compound & symmetry & case & functional & result \\
\hline
O$_{6}$SnSr$_{2}$W & P2$_{1}$, monoclinic & spin-unpolarized & r²SCAN+U & crystallographic density D$_{x}$ 6.29 g/cm3 \\
F$_{7}$RbSc$_{2}$ & P4/mmm, tetragonal & - & HSE06 & calculated band gap 8.6 eV \\